Formula, Symmetry, System, Functional, Remark, Result
(110)-oriented TaTi surface, Pm-3m, 9.3 Å thick film, PBE, -, E_vac − E_F 4.51 eV
RbLaRu2O6, P4/mmm, "neutral oxygen vacancy (V(O)) (site 3 of 3), 30-atom simulation cell", r2SCAN, doubtful, total magnetization of the cell 5.852 μB; highest spin moment of any atom 1.809 μB